According to r2SCAN, rhombohedral BiAlO3 [R3c] has a direction-averaged coefficient of linear thermal expansion (CLTE) at 300 K of 7.6 ppm/K, an average linear CTE (300–1000 K) of 8.8 ppm/K, a full-QHA average linear expansion coefficient α at 300 K of 8.0 ppm/K, a Gruneisen constant at 300 K of 1.01, an isochoric temperature derivative of pressure at 300 K of 2.9 MPa/K and a relative volume increase due to zero-point motion of 0.62 % of volume.

At the r2SCAN with HSE06 band edges level, a Ba-on-Mg antisite defect (Ba_Mg) in double perovskite MoMgBa2O6 (in the growth regime where the defect forms most readily) shows an E_f(q = +1, EF = E_VBM) of 2.26 eV and an E_f(q = 0, EF = E_VBM) of 3.39 eV.

According to r2SCAN, CaYIr4 [F-43m] has a Vzz(Ir) of -21.0 ×10²¹ V/m², a (Vxx − Vyy)/Vzz at the Ir site of 0.00, a size of the Ir NMR quadrupolar coupling CQ of 414 MHz and a highest ν_NQR(Ir) of 207 MHz.

At the r2SCAN+rVV10 with HSE06 band edges level, Ga on Ge's site in SnGe7Te8 [R3m] (site 9b at 0.17 0.83 0.33, in the growth that favours it most) shows an E_f(q = 0, EF = E_VBM) of 0.50 eV and an E_f(q = -1, EF = E_VBM) of 0.50 eV.

According to r2SCAN, the 197Au Mössbauer parameters of gold [I4/mmm, No. 139] has an Au Mössbauer ΔEQ of -0.50 mm/s, a Vzz(Au) of -4.67 ×10²¹ V/m² and a (Vxx − Vyy)/Vzz at the Au site of 0.00.

According to HSE06, CaCoO5As [P2_12_12_1, No. 19] has a calculated smallest direct gap of 3.13 eV.

According to r2SCAN, the 197Au Mössbauer parameters of Zn2AuSr8 [P-1, No. 2] has an Au Mössbauer ΔEQ of 1.08 mm/s, a Vzz(Au) of 9.33 ×10²¹ V/m² and a (Vxx − Vyy)/Vzz at the Au site of 0.77.

According to r2SCAN with spin–orbit coupling, Mn8ZrHf3 [R3m, No. 160] has a magnetic anisotropy energy density of 0.43 MJ/m³ and a magnetic anisotropy energy (MAE) of 0.065 meV per magnetic atom.

At the r2SCAN level, Ba2BiF8 [Imm2] shows a magnetic moment of 0.00 μB per atom.

At the r2SCAN with spin–orbit coupling level, Ni4Co3V [I4/mmm, No. 139] shows a magnetic anisotropy energy density of 0.064 MJ/m³ and a magnetic anisotropy energy (MAE) of 0.0044 meV per magnetic atom.

According to r2SCAN, a-Se62Te31Ge7 has a static relative permittivity εr of 13.545.

According to r2SCAN with spin–orbit coupling, SnPt6Ni [P4/mmm, No. 123] has a local orbital moment on Ni for spin quantisation along the c axis of 0.038 μB and a Ni orbital moment for magnetization along the b axis of 0.040 μB.

According to r2SCAN, In2Sr2Ba3 [R-3m, No. 166] has a size of the In NMR quadrupolar coupling CQ of 8.78 MHz and a highest ν_NQR(In) of 1.46 MHz.

According to HSE06 with spin–orbit coupling, mobile electrons in Ba4NaB3N6 [Im-3m, No. 229] has a Seebeck coefficient at 300 K and a carrier concentration of 1e+18 cm⁻³ of -376 μV/K, a Seebeck coefficient at 300 K and a carrier concentration of 1e+19 cm⁻³ of -193 μV/K, a Seebeck coefficient at 300 K and a carrier concentration of 1e+20 cm⁻³ of -94 μV/K and a Seebeck coefficient at 300 K and a carrier concentration of 1e+21 cm⁻³ of -52 μV/K.

According to r2SCAN+rVV10 with HSE06 band edges, the Te (10-10)/Bi2O3 (010) interface (remark: this method missed its lab check) has a conduction band offset ΔEc (positive if lower in Bi2O3) of -0.95 eV.

According to r2SCAN, SnGaIrCa [C2/m, No. 12] has a Vzz(Ir) of -8.07 ×10²¹ V/m² and a (Vxx − Vyy)/Vzz at the Ir site of 0.70.